r2SCAN+rVV10 with HSE06 band edges gives beryllium oxide (0001)A [P6$_3$mc] covered by lithium oxide (111) [Fm-3m] a valence band discontinuity ΔE$_v$ (positive if higher in Li$_2$O) of 1.76 eV and a conduction band discontinuity ΔE$_c$ (positive if higher in Li$_2$O) of -1.17 eV. r2SCAN+rVV10 with HSE06 band edges predicts that Fm-3m MgO(100) on I4/mmm Ba2SnO4(001) has a valence band discontinuity ΔE$_v$ (positive if higher in MgO) of 0.343 eV and a conduction band discontinuity ΔE$_c$ (positive if higher in MgO) of 2.61 eV. r2SCAN+rVV10 with HSE06 band edges predicts that copper aluminum disulfide (101) [I-42d] covered by hafnium oxide (210) [Pca2$_1$] has a valence band discontinuity ΔE$_v$ (positive if higher in HfO$_2$) of -3.38 eV and a conduction band discontinuity ΔE$_c$ (positive if higher in HfO$_2$) of -0.476 eV. r2SCAN+rVV10 with HSE06 band edges predicts that KSmS$_2$(0001) [R-3m] covered by lead fluoride (111) [Fm-3m] (remark: 4f levels left out) has a valence band discontinuity ΔE$_v$ (positive if higher in PbF$_2$) of -3.32 eV and a conduction band discontinuity ΔE$_c$ (positive if higher in PbF$_2$) of -0.982 eV. r2SCAN+rVV10 with HSE06 band edges predicts that P4/nmm PbBrF(001) on Cmcm InBr(010) has a valence band discontinuity ΔE$_v$ (positive if higher in PbBrF) of -3.30 eV and a conduction band discontinuity ΔE$_c$ (positive if higher in PbBrF) of -1.35 eV. r2SCAN+rVV10 with HSE06 band edges predicts that boron nitride (0001) [P6$_3$/mmc] covered by lead fluoride (111) [Fm-3m] has a valence band discontinuity ΔE$_v$ (positive if higher in PbF$_2$) of -0.515 eV and a conduction band discontinuity ΔE$_c$ (positive if higher in PbF$_2$) of -0.604 eV. r2SCAN+rVV10 with HSE06 band edges predicts that P63/mmc WS2(0001) on Fm-3m HfO2(111) has a valence band discontinuity ΔE$_v$ (positive if higher in WS$_2$) of 2.52 eV and a conduction band discontinuity ΔE$_c$ (positive if higher in WS$_2$) of -1.41 eV. r2SCAN+rVV10 with HSE06 band edges gives Pm-3m BaSnO3(110) on I-42d CuInSe2(110) a valence band discontinuity ΔE$_v$ (positive if higher in BaSnO$_3$) of -2.50 eV and a conduction band discontinuity ΔE$_c$ (positive if higher in BaSnO$_3$) of -0.662 eV. r2SCAN+rVV10 with HSE06 band edges gives barium telluride (100) [Fm-3m] covered by strontium titanate (100) [Pm-3m] a valence band discontinuity ΔE$_v$ (positive if higher in SrTiO$_3$) of -2.52 eV and a conduction band discontinuity ΔE$_c$ (positive if higher in SrTiO$_3$) of -1.23 eV. r2SCAN+rVV10 with HSE06 band edges predicts that aluminum phosphide (100) [F-43m] covered by silica(001) [I-42d] has a valence band discontinuity ΔE$_v$ (positive if higher in SiO$_2$) of -3.55 eV and a conduction band discontinuity ΔE$_c$ (positive if higher in SiO$_2$) of 2.01 eV. r2SCAN+rVV10 with HSE06 band edges predicts that lanthanum tantalate (100) [P2$_1$/c] covered by barium oxide (100) [Fm-3m] has a valence band discontinuity ΔE$_v$ (positive if higher in BaO) of 1.59 eV and a conduction band discontinuity ΔE$_c$ (positive if higher in BaO) of -0.182 eV. r2SCAN+rVV10 with HSE06 band edges gives Fm-3m KF(100) on I41/amd TaBO4(110) a valence band discontinuity ΔE$_v$ (positive if higher in KF) of -0.487 eV and a conduction band discontinuity ΔE$_c$ (positive if higher in KF) of 2.62 eV. r2SCAN+rVV10 with HSE06 band edges predicts that SrGd$_2$O$_4$(001) [Pnma] covered by barium telluride (100) [Fm-3m] (remark: 4f levels left out) has a valence band discontinuity ΔE$_v$ (positive if higher in BaTe) of 1.54 eV and a conduction band discontinuity ΔE$_c$ (positive if higher in BaTe) of -1.51 eV. r2SCAN+rVV10 with HSE06 band edges gives K$_2$MgH$_4$(001) [I4/mmm] covered by potassium magnesium fluoride (100) [Pm-3m], coincidence cell 2 a valence band discontinuity ΔE$_v$ (positive if higher in KMgF$_3$) of -4.61 eV and a conduction band discontinuity ΔE$_c$ (positive if higher in KMgF$_3$) of 0.587 eV. r2SCAN+rVV10 with HSE06 band edges gives yttrium fluoride (010) [Pnma] covered by germanium telluride (11-20) [R3m] a valence band discontinuity ΔE$_v$ (positive if higher in GeTe) of 6.13 eV and a conduction band discontinuity ΔE$_c$ (positive if higher in GeTe) of -3.48 eV. r2SCAN+rVV10 with HSE06 band edges predicts that Fm-3m Li2S(110) on I4mm BaSrTi2O6(100) [perovskite (110)] has a valence band discontinuity ΔE$_v$ (positive if higher in Li$_2$S) of 1.93 eV and a conduction band discontinuity ΔE$_c$ (positive if higher in Li$_2$S) of 2.95 eV. r2SCAN+rVV10 with HSE06 band edges predicts that P212121 KAs(001) on F-43m GaN(100) has a valence band discontinuity ΔE$_v$ (positive if higher in KAs) of 0.168 eV and a conduction band discontinuity ΔE$_c$ (positive if higher in KAs) of -1.49 eV. r2SCAN+rVV10 with HSE06 band edges predicts that lanthanum disilicate (011) [P2$_1$/c] covered by gadolinium scandate (100) [Pnma] (remark: 4f levels left out) has a valence band discontinuity ΔE$_v$ (positive if higher in GdScO$_3$) of 1.33 eV and a conduction band discontinuity ΔE$_c$ (positive if higher in GdScO$_3$) of 0.664 eV. r2SCAN+rVV10 with HSE06 band edges predicts that rubidium calcium fluoride (100) [Pm-3m] covered by magnesium fluoride (110) [P4$_2$/mnm] has a valence band discontinuity ΔE$_v$ (positive if higher in MgF$_2$) of -0.622 eV and a conduction band discontinuity ΔE$_c$ (positive if higher in MgF$_2$) of 0.292 eV. r2SCAN+rVV10 with HSE06 band edges predicts that AgScSe$_2$(10-12) [P-3m1] covered by TlAgTe(100) [Pnma] has a valence band discontinuity ΔE$_v$ (positive if higher in TlAgTe) of 0.00419 eV and a conduction band discontinuity ΔE$_c$ (positive if higher in TlAgTe) of -0.467 eV. r2SCAN+rVV10 with HSE06 band edges gives Fm-3m K2O(111) on I4/mmm Sr2TiO4(001), fit 2 a valence band discontinuity ΔE$_v$ (positive if higher in K$_2$O) of 1.16 eV and a conduction band discontinuity ΔE$_c$ (positive if higher in K$_2$O) of 0.838 eV. r2SCAN+rVV10 with HSE06 band edges gives P4/nmm LaOCl(001) on F-43m GaAs(110), fit 2 a valence band discontinuity ΔE$_v$ (positive if higher in LaOCl) of -2.79 eV and a conduction band discontinuity ΔE$_c$ (positive if higher in LaOCl) of 1.50 eV. r2SCAN+rVV10 with HSE06 band edges predicts that Fm-3m NaCl(100) on Pa-3 MgSe2(100) has a valence band discontinuity ΔE$_v$ (positive if higher in NaCl) of -2.48 eV and a conduction band discontinuity ΔE$_c$ (positive if higher in NaCl) of 1.54 eV. r2SCAN+rVV10 with HSE06 band edges predicts that potassium tetrachloroplatinate (100) [P4/mmm] covered by cadmium bromide (0001) [P6$_3$mc] [4H polytype] has a valence band discontinuity ΔE$_v$ (positive if higher in CdBr$_2$) of -2.62 eV and a conduction band discontinuity ΔE$_c$ (positive if higher in CdBr$_2$) of -1.81 eV.